Simulation summary

According to HSE06, vanadocene (C₁₀H₁₀V) has a calculated electronic band gap of 3.81 eV.
At the HSE06 level, EuCoN3 in C2/m shows a calculated electronic band gap of 1.33 eV.